First-principles data

* clean (-111)-oriented monoclinic ZrO2 surface, surface Zr atom (bonded to 6 O, and to I of the adsorbate; 1.3 Å below the adsorbate-free surface's top heavy atom) beside reacted HI (split into I (on Zr) and H (on O)), 0.75 nm⁻² coverage: HSE06 ΔSCF on r²SCAN+rVV10 geometries (remark: its lab check passed, but had no case like this; its calibration, in a metal, may not carry over; other products may be lower; less sure for a transition metal in a compound) binding energy Eb of the zirconium 3d5/2 level with respect to the vacuum level of the surface without adsorbates (calibrated to one measured line) 186.70 eV
* α-cristobalite SiO2(101) with 2.4 OSiMe3 and 2.4 OH per nm², Zr atom (in a molecule with no bond to the surface; bonded to 4 N) of intact adsorbed Zr(NMe2)4, coverage 0.61 per nm²: HSE06 ΔSCF on r²SCAN+rVV10 geometries (remark: its lab check passed, but had no case like this; one of several forms of this termination; its calibration, in a metal, may not carry over; less sure for a transition metal in a compound) binding energy Eb of the zirconium 3d5/2 level with respect to the vacuum level of the surface without adsorbates (calibrated to one measured line) 184.58 eV